a-Si₃N₄ with 4.3 NH₂/nm² and 4.3 NH/nm², bis(acetylacetonato)dioxomolybdenum adsorbed on a full inhibitor layer of acetic acid (bound by AcOH + NH2* → C2H3O2* + NH3; 4.3 per nm²), 1.16 nm² surface unit cell, gas-phase pressure of 10 Pa by transition-state theory on r²SCAN+rVV10 (remark: not checked against measurements; one patch of a glass that a learned potential made; the slab has a lower form; with estimated vibrations) => lg θeq for molecular adsorption at 250 °C, with no reactions considered -5.6
third intermediate in the aqueous cleavage of the Si-O bond of SiF3-OSi(CH3)3 (a cluster model of a silylated oxide or low-k film) by OH⁻, 3 further explicit waters, etchant at 1 mol/L, associative path; at this point: adduct by ωB97M-V/SMD//B3LYP-D4 => Wiberg bond index (WBI) for the Si-O bond to the departing group 0.32, central Si atomic charge (IAO) 1.94 e, intrinsic atomic orbital (IAO) charge of the departing oxygen -0.82 e
niobium arsenide (NbAs) in I4₁md by RPBE on rescaled r²SCAN geometries (remark: not checked against measurements) => bulk Sharvin conductance per unit area in the [11̄0] direction at 300 K 0.0602 ×10¹⁵ S/m²
bare Ru(0001) slab, tricarbonyl(2,3-dimethylbutadiene)ruthenium adsorbed on a full inhibitor layer of acetylacetone (enol) (bound by Hacac → C5H7O2* + ½ H2; 2.5 per nm²), 1.57 nm² surface unit cell by optB88-vdW//r²SCAN+rVV10 (remark: not checked against measurements; it binds more strongly between the inhibitors) => molecular adsorption energy, E(surface + molecule) − E(surface) − E(molecule) -0.94 eV
substrate-free ZrO₂ film 6 cation layers thick, cut parallel to the (001) plane of the monoclinic P21/c crystal, 27 Å² surface cell, 2 NH₃ added to each of the top and bottom faces by r²SCAN+rVV10 (remark: not checked against measurements) => average bond length d_avg of surface O coordinated to 3 metal atoms 2.12 Å, avg. Bader charge of surface O (CN = 3) -1.32 e, ⟨M–OH⟩ bond length for surface OH shared by 2 metal centers 2.16 Å, average Bader charge of surface OH bonded to 2 cations -0.72 e
pristine Zn–O bond near the a-SiO₂/a-InGaZnO₄ interface (structural model 2), 0.1 Å into the amorphous SiO2 from interface 1, total charge 0, reaction: Zn-O + H2O → Zn-OH + H-O by r²SCAN+rVV10 + transition-state theory with a kT/h prefactor (remark: one path at one site in one model; not checked against measurements) => log10 of the reverse-reaction rate per second with zero-point vibrational energy correction, 125 °C 5.2, log10 of the reverse-reaction rate per second with zero-point vibrational energy correction, 400 °C 8.6
bare Mo(110) slab, MoCl5 adsorbed on a full inhibitor layer of pentanenitrile (bound by BuCN → C5H8N* + ½ H2; 2.6 per nm²), 1.54 nm² surface unit cell, gas-phase pressure of 10 Pa by transition-state theory on rev-vdW-DF2//r²SCAN+rVV10 (remark: not checked against measurements; with estimated vibrations) => lg θeq for molecular adsorption at 400 °C, with no reactions considered -2.2
ruthenium aluminide (RuAl) in Pm3̄m, triaxial tension, σ1 = σ2 = σ3 by r2SCAN (remark: run without spin, though a magnetic state lies lower at the highest stress) => Ru-Al bond length (most elongated bond) at an average linear strain of 0% 2.582 Å, Ru-Al bond length (most elongated bond) at an average linear strain of 0.8% 2.602 Å, Ru-Al bond length (most elongated bond) at an average linear strain of 2% 2.633 Å, Ru-Al bond length (most elongated bond) at an average linear strain of 4% 2.685 Å, Ru-Al bond length (most elongated bond) at an average linear strain of 6% 2.736 Å, Ru-Al bond length (most elongated bond) at an average linear strain of 8% 2.788 Å